Computed values

- cubic Al₂NiHf₃N in Fd3̄m: r2SCAN meta-GGA interband ε2 (3 eV) 9.7, interband ε2 (5 eV) 8.2
- CoZnGa in Pmmm: r2SCAN meta-GGA interband ε2 (0.5 eV) 25, interband ε2 (0.75 eV) 52, interband ε2 (1 eV) 76, interband ε2 (1.25 eV) 49, interband ε2 (1.5 eV) 23, interband ε2 (2 eV) 13